DFT results

formula	system	method	remark	DOS within ~0.4 eV of EF [states/eV per atom]	spin polarization near the Fermi level [%]	largest on-site spin moment [Bohr magnetons]
L12 FePt3	Sc-for-Pt substitution (Sc_Pt), substituted fraction x = 1/24	DFT-PBEsol	not the ground state	1.021	-43.12	3.227